Calculated properties

According to ωB97M-V//r2SCAN+rVV10, the reaction O-H* + Ru(EtCp)2 → O-Ru(EtCp)* + EtCpH (Ru(EtCp)2 = bis(ethylcyclopentadienyl)ruthenium) at a full inhibitor layer of (dimethylamino)trimethylsilane (bound by SiMe3(NMe2) + H* → SiC3H9* + C2H7N; 2.7 per nm²), less one molecule per cell, on amorphous Al₂O₃ surface with an OH density of 7.2 nm⁻² (in-plane cell area 1.11 nm²) (remark: not checked against measurements; one patch of a glass that a learned potential made; the slab has a lower form) has a ΔEr for forming the adsorbed products from the non-interacting reactants of 0.70 eV and an overall reaction energy, separated reactants to separated products of 2.22 eV.